With PBE, we obtain for LiCuCdBr4 (I-4) a magnetic moment of 0.00 μB per atom.

Calculations on U3SiN (Pm-3m) with r2SCAN yield a mass per unit volume of 12.66 g/cc, a formation energy with respect to competing phases of 242 meV atom⁻¹, a crystal binding energy relative to isolated atoms of 5.72 eV atom⁻¹ and a density of states at the Fermi energy of 0.90 per eV per atom.

With PBE, we obtain for D022 niobium trialuminide a formation enthalpy of -0.42 eV atom⁻¹.

Calculations on GdAlBr (P$\bar{3}$m1) with r2SCAN+rVV10 yield a magnetic moment of 0.00 μB per atom.

With r2SCAN, we obtain for AlB2-type gadolinium diboride a magnetic moment of 2.46 μB per atom.

With r2SCAN+rVV10, we obtain for Pb2OsBr6 (Fm-3m) an atomic volume of 27.1 Å3/atom.

Calculations on Mn$_4$Rh$_4$C (P4/mmm) with PBE yield a formation enthalpy of -0.09 eV atom⁻¹.

Calculations on Cs$_3$CoS$_3$ (C2/c) with r2SCAN yield a formation enthalpy of -1.07 eV atom⁻¹.

With r2SCAN, we obtain for Be2ScF7 (R-3) a formation enthalpy of -3.79 eV atom⁻¹.

Calculations on Ag$_5$F$_3$ (R32) with HSE06 yield a formation enthalpy of -0.77 eV atom⁻¹.

Calculations on Cs$_3$YBr$_6$ (P2$_1$/c) with r2SCAN yield a mass per unit volume of 3.63 g/cc, a formation energy with respect to competing phases of 24 meV atom⁻¹ and a crystal binding energy relative to isolated atoms of 3.55 eV atom⁻¹.

Calculations on post-perovskite calcium iridate with r2SCAN+rVV10 yield a mass per unit volume of 8.33 g/cc, a formation energy with respect to competing phases of -10 meV atom⁻¹, a crystal binding energy relative to isolated atoms of 5.62 eV atom⁻¹ and a density of states at the Fermi energy of 0.24 per eV per atom.

Calculations on KAsTeO$_6$ (P312) with r2SCAN+rVV10 yield a B$_0$ of 70 GPa.

Calculations on NaSr3IrO6 (R-3c) with r2SCAN yield an O$_2$ release energy of 4.37 eV per molecule and a first-step weight loss due to O$_2$ release of 5.6 %.

With r2SCAN, we obtain for MnRuOsSb (F$\bar{4}$3m) a magnetic moment of 0.00 μB per atom.

Calculations on Bi$_2$Th$_3$O$_7$Se$_2$ (P4/nmm) with r2SCAN+rVV10 yield an atomic volume of 17.8 Å3/atom.